an α-In2Se3-type monolayer of Al2Se2Te (Se-Al-Se-Al-Te from the bottom), the polar form is the one with its fourfold metal below, uniform polarization reversal at fixed lattice, at the transition state by r2SCAN+rVV10 (remark: not checked against measurements) → min. Al-Se bond length (Al CN 6) 2.43 angstrom, largest Al-Se separation within the 6-atom coordination shell of Al 3.36 angstrom, min. Al-Te bond length (Al CN 6) 2.60 angstrom, largest Al-Te separation within the 6-atom coordination shell of Al 2.66 angstrom